Computed values

When Cd2MnI5Cl (Cm) (-3% uniaxial strain along [100]) is calculated with LDA+U, the net moment is 0.56 μB/atom.
We ran r2SCAN on AlMnF5 (Immm) (ε_biax = +1.6% in the (100) plane) and found that its net moment is 0.71 μB/atom.
We ran r²SCAN-L on BaNi4O8 (R-3m) and found that its net moment is 0.15 μB/atom.
We ran r2SCAN on MoMgCl6 (R-3) and found that its net moment is 0.25 μB/atom.
We ran LDA on Mn4Pd3Cu (P4/mmm) (remark: not the ground state) and found that its net moment is 2.12 μB/atom.
We ran LDA (VWN) on Co4NiNb (F-43m) (lattice fixed to that of NbIrCo4) and found that its net moment is 0.71 μB/atom.
When FeCoNi2 (P4/mmm) (+2% biaxial strain in the (001) plane) is calculated with PBEsol, the net moment is 1.40 μB/atom.
We ran r2SCAN on Fe2BiNbO6 (R3) and found that its net moment is 0.80 μB/atom.
When CaFe2Si2 (I4/mmm) (+2% uniaxial strain along [100]) is calculated with PBEsol+SOC, the net moment is 0.56 μB/atom.
We ran revTPSS on Ir6CrTi (P4/mmm) and found that its net moment is 0.12 μB/atom.
When CoCaOS (Cmc2_1) is calculated with PBEsol, the net moment is 0.00 μB/atom.
When MnO (Cmc2_1) ((001) in-plane biaxial strain of -3%, no out-of-plane cell relaxation) is calculated with r²SCAN+rVV10, the net moment is 0.00 μB/atom.